First-principles data

| formula | space group | case | functional | remark | (+/0) level relative to the valence band maximum [eV] | (+/0) level's depth below the conduction band minimum [eV] |
|---|---|---|---|---|---|---|
| InGaZnO4 | P2/m | vacancy of O next to a vacancy of Zn, with its cations ordered, on the O site with 2 Ga + 2 Zn neighbours at a mean 1.99 Å, net spin 1 μB at charge +1 and 0 μB at charge 0 | HSE06 | one charge is never the lowest (negative U) | 0.57 | 2.45 |